ordered MgIn0.75Ga0.25 [P4/mmm]
functional: optB86b-vdW
density of states within about 0.2 eV of the Fermi level: 0.374 states/eV per atom

AlRh [I41/amd], on the lattice of AlCu
functional: SCAN
density of states within about 0.2 eV of the Fermi level: 0.672 states/eV per atom
mean Fermi velocity: 4.350 10⁵ m/s

Au2 V1 [Immm]
functional: HSE06
remark: not the ground state; doubtful: it relaxed to a cell whose proportions differ from the given one's by over 8%
density of states within about 0.2 eV of the Fermi level: 0.334 states/eV per atom
spin polarisation near the Fermi level: -15.97 %
shear modulus (Hill average): 37.83 GPa
Young's modulus (Hill average): 101.9 GPa
largest spin moment on one atom: 2.544 μB
Poisson's ratio (Hill average): 0.347

hcp K [P63/mmc]
functional: PBEsol
density of states within about 0.2 eV of the Fermi level: 0.747 states/eV per atom
mean Fermi velocity: 7.897 10⁵ m/s
shear modulus (Hill average): 1.40 GPa
Young's modulus (Hill average): 3.74 GPa
elastic constant C11: 6.09 GPa
elastic constant C12: 3.65 GPa
experiment: K (bcc, Im-3m): Young's modulus = 3.6 GPa; K (phase not stated): shear modulus = 1.3 GPa (90 K, low reliability)